Computed values

| crystal | space group | case | theory | result | observed |
|---|---|---|---|---|---|
| wolframite-type ScTaO4 | P2/c | - | HSE | lattice parameter along the a axis 4.801 Å; lattice parameter b 5.686 Å; unit cell dimension c 5.109 Å; ρ_calc 6.906 g/cm3; nearest-neighbor distance averaged over all atoms 1.951 Å; lattice angle β of the conventional cell 91.44 deg | - |
| SrMgAgSn2 | I-4m2 | +3% uniaxial strain along [001] | r²SCAN | lattice parameter along the a axis 4.608 Å; unit cell dimension c 12.68 Å; ρ_calc 5.642 g/cm3; nearest-neighbor distance averaged over all atoms 3.016 Å; shortest bond length from Sr to its first coordination sphere 3.562 Å; longest Sr–X distance (X = first-shell neighbor) 3.918 Å | - |
| monoclinic Ga1 Ge1 Te1 | C2/m | - | rVV10 | lattice parameter along the a axis 7.188 Å; lattice parameter b 4.161 Å; unit cell dimension c 11.94 Å; ρ_calc 5.124 g/cm3; nearest-neighbor distance averaged over all atoms 2.562 Å; average nearest-neighbor distance around Te (CN = 3) 2.719 Å | Ga1 Ge1 Te1 (rhombohedral, R-3m): density 5.3 g/cm³ (directly measured, below X-ray density) |
| tetragonal As4 Be1 Sn2 Zn1 | I-42m | - | r²SCAN | lattice parameter along the a axis 5.781 Å; unit cell dimension c 11.36 Å; ρ_calc 5.349 g/cm3; nearest-neighbor distance averaged over all atoms 2.388 Å | - |
| hexagonal Sr1 Te1 | P63/mmc | - | HSE | lattice parameter along the a axis 4.655 Å; unit cell dimension c 8.099 Å; ρ_calc 4.703 g/cm3; nearest-neighbor distance averaged over all atoms 3.365 Å; shortest bond length from Te to its first coordination sphere 3.365 Å; longest Te–X distance (X = first-shell neighbor) 3.365 Å | Sr1 Te1 (rock-salt, Fm-3m): density 4.83 g/cm³ |
| trigonal Hf1 Se10 Zr4 | P-3m1 | uniaxial strain ε = +3% along [11-20] | r²SCAN+rVV10 | lattice parameter along the a axis 3.793 Å; unit cell dimension c 30.75 Å; ρ_calc 5.678 g/cm3; nearest-neighbor distance averaged over all atoms 2.679 Å; shortest bond length from Se to its first coordination sphere 2.667 Å; longest Se–X distance (X = first-shell neighbor) 2.709 Å | - |
| NiAl3 | C2/m | +2% uniaxial strain along [100] | r²SCAN | lattice parameter along the a axis 9.065 Å; lattice parameter b 2.748 Å; unit cell dimension c 4.585 Å; ρ_calc 4.170 g/cm3; nearest-neighbor distance averaged over all atoms 2.566 Å; shortest bond length from Al to its first coordination sphere 2.537 Å | unstrained NiAl3 (Pnma): density 4 g/cm³ |
| orthorhombic Ag3 Ba2 Ga1 | Pmm2 | - | GGA-PBEsol | lattice parameter along the a axis 4.326 Å; lattice parameter b 4.759 Å; unit cell dimension c 8.121 Å; ρ_calc 6.635 g/cm3; nearest-neighbor distance averaged over all atoms 2.931 Å | - |
| tetragonal Fr1 Hg1 Li1 S2 | I-4m2 | - | r²SCAN | lattice parameter along the a axis 4.297 Å; unit cell dimension c 14.50 Å; ρ_calc 6.136 g/cm3; nearest-neighbor distance averaged over all atoms 2.815 Å | - |
| Cu2CdGeSe2Te2 | C2 | - | GGA-PBEsol | lattice parameter along the a axis 12.80 Å; lattice parameter b 5.935 Å; unit cell dimension c 5.928 Å; ρ_calc 5.981 g/cm3; nearest-neighbor distance averaged over all atoms 2.463 Å; lattice angle β of the conventional cell 116.6 deg | - |
| cubic Fe1 Mn2 Sn1 | F-43m | - | r²SCAN | lattice parameter along the a axis 6.202 Å; ρ_calc 7.918 g/cm3; nearest-neighbor distance averaged over all atoms 2.686 Å | - |
| hexagonal Ni2 Sr1 Zn3 | P6/mmm | - | r²SCAN | lattice parameter along the a axis 5.435 Å; unit cell dimension c 3.844 Å; ρ_calc 6.774 g/cm3; nearest-neighbor distance averaged over all atoms 2.590 Å | - |